Computed values

r²SCAN predicts that Rb₃Ca₂PaO₆ (C2/m, monoclinic) has a VB1–VB2 splitting of 0.00 eV. r²SCAN predicts that GeSi2P4 (P-42m) has a R(450 nm) of 38 %, a R(550 nm) of 36 %, a R(633 nm) of 36 % and a R(650 nm) of 36 %. r2SCAN+rVV10 shifted to the HSE06 gap gives TlOBr (Pmmn) a refractive index n (λ → ∞) of 2.27, an ε_∞ of 5.17, a refractive index at 589 nm of 2.56, a static electronic birefringence of 0.179, a birefringence at a wavelength of 589 nm of 0.310 and a photon energy at which the direct absorption coefficient reaches 1 μm⁻¹ of 1.90 eV. r²SCAN gives K₃NaW₂O₈ (C2/c, monoclinic) a 3p-projected electron count per K site in the occupied bands of 6.0, a K 3p-band center vs. VBM (occupied states) of -10.91 eV, a 5d-projected electron count per W site in the occupied bands of 3.2, a W 5d-band center vs. VBM (occupied states) of -2.97 eV, a 2p-projected electron count per O site in the occupied bands of 4.9 and an O 2p-band center vs. VBM (occupied states) of -1.41 eV.